Calculated properties

At the optB88-vdW//rev-vdW-DF2 level, adsorbed CHCHCHC on Al-terminated Ni2Al3(10-11) (remark: the same calculation in rev-vdW-DF2 missed its lab check) shows a formation energy (against CH4(g) and H2(g)) of 3.64 eV.

According to optB88-vdW//rev-vdW-DF2, AlH adsorbed on the Al/Cu-terminated (101) surface of θ-CuAl2 (remark: the same calculation in rev-vdW-DF2 missed its lab check) has a formation energy (against Al(s) and H2(g)) of 0.04 eV.